Calculated properties

compound; symmetry; case; method; remark; result
Ni3PdPt3Fe7; P4mm; on the lattice of Fe7Co3PdNi3; DFT (PBEsol); -; "average nearest-neighbor distance ⟨d_NN⟩ 2.460 angstrom; mean Pt-site bond distance (CN = 12) 2.572 angstrom"
Sn6Cu5Au; C2/m; +2.25% shear strain between [001] and [010]; DFT (PBEsol); -; "average nearest-neighbor distance ⟨d_NN⟩ 2.583 angstrom; shortest bond length from Cu to its first coordination sphere 2.483 angstrom; largest Cu–ligand distance in the first coordination shell 2.786 angstrom"
Ti4N; Cmce; on the lattice of Zr4N; r2SCAN meta-GGA; -; "average nearest-neighbor distance ⟨d_NN⟩ 2.125 angstrom; average distance from the Ti site to the atoms in its nearest-neighbour shell 2.154 angstrom"
Zr2HfS5Te; P1; +2% biaxial strain in the (001) plane, other dimensions held; HSE06+D3; -; "average nearest-neighbor distance ⟨d_NN⟩ 2.591 angstrom; shortest bond length from Hf to its first coordination sphere 2.540 angstrom; largest Hf–ligand distance in the first coordination shell 2.556 angstrom"
Rh2CoPb; I4/mmm; +1.5% shear strain between [001] and [100]; DFT (PBEsol); -; "average nearest-neighbor distance ⟨d_NN⟩ 2.701 angstrom; shortest bond length from Pb to its first coordination sphere 2.708 angstrom; largest Pb–ligand distance in the first coordination shell 2.856 angstrom"
Th4N2Sb2SO; C222; on the lattice of Th4N2Bi2SO; r2SCAN meta-GGA; -; "average nearest-neighbor distance ⟨d_NN⟩ 2.631 angstrom; mean Sb-site bond distance (CN = 20) 3.851 angstrom"
Cr7Ge; Pm-3; -2% biaxial strain in the (111) plane; r2SCAN meta-GGA; doubtful; "average nearest-neighbor distance ⟨d_NN⟩ 2.289 angstrom; shortest bond length from Cr to its first coordination sphere 2.222 angstrom"
Al5P2Bi3; Imm2; on the lattice of Al5P2Sb3; r2SCAN meta-GGA; -; "average nearest-neighbor distance ⟨d_NN⟩ 2.477 angstrom; mean Bi-site bond distance (CN = 4) 2.668 angstrom"